[PBE] LuO7ScSi2 (C2, No. 5): electron effective mass = 2.44 electron masses
[PBEsol] Ag2Cs2Se4Ti (P4_2/mcm, No. 132): electron effective mass = 0.89 electron masses
[PBEsol] Al2As3Ga4P3 (P3m1, No. 156): electron effective mass = 0.12 electron masses
[PBEsol] baddeleyite-type TiO2 (P21/c), +1.6% biaxial strain in the (001) plane (remark: doubtful): electron effective mass = 1.85 electron masses; vs expt.: unstrained TiO2 (anatase, I41/amd): electron mass 1 m_e (single crystal)
[PBEsol] ordered Ca0.5Sr0.5SnO3 (P4/mmm, No. 123), P = 4 GPa: electron effective mass = 0.22 electron masses
[PBE] Li6CoO4 (P42/nmc) (remark: doubtful): electron effective mass = 2.74 electron masses
[LDA] ordered Ba0.5Sr0.5ZrO3 (Amm2, No. 38), -0.75% axial strain in the [010] direction: electron effective mass = 0.50 electron masses
[r2SCAN+D3(BJ)] ordered In0.5Ga0.5S (P-6m2, No. 187): electron effective mass = 0.20 electron masses